Li5YS4 (0 1 1) (Immm)
functional: DFT (r2SCAN)
surface energy: 0.34 J m-2

Rb16Hg7NiF32 (1 0 0) (Pmmm)
functional: DFT (r2SCAN)
surface energy: 0.24 J m-2

InSn16(BF4)7F28 (Cm), (001) surface
functional: r2SCAN+rVV10
remark: perhaps lowered by a distortion
surface energy: 0.25 J m-2

PbSnO3 (1 2 0) (I4/m)
functional: DFT (r2SCAN)
surface energy: 0.38 J m-2

Cr2GaC (20-21) (P63/mmc)
functional: DFT (r2SCAN)
surface energy: 1.95 J m-2

Li3Tm4Te8 (0001) (P-3m1), another termination
functional: r2SCAN+rVV10
surface energy: 0.54 J m-2

In4PbBi3 (1 1 1) (I4/mcm)
functional: r2SCAN+rVV10
surface energy: 0.51 J m-2

ScRh16Pt7 (0 1 0) (Cm)
functional: DFT (r2SCAN)
surface energy: 2.41 J m-2

Mo2Pd3 (2 0 -3) (C2/m)
functional: DFT (r2SCAN)
surface energy: 1.95 J m-2

AuSi (Pnma), (111) surface
functional: r2SCAN+rVV10
remark: perhaps lowered by a distortion
surface energy: 0.91 J m-2

CoAl2 (3 1 1) (Fd-3m), non-spin-polarized
functional: DFT (r2SCAN)
surface energy: 1.99 J m-2

Sc8C2N3 (2 2 1) (C2/m)
functional: DFT (r2SCAN)
surface energy: 1.25 J m-2